DFT results

| Compound | Symmetry | Theory | Remark | Top optical phonon [cm⁻¹] |
|---|---|---|---|---|
| diniobium carbide | P-3m1, no. 164 | r²SCAN | without LO-TO splitting | 615 |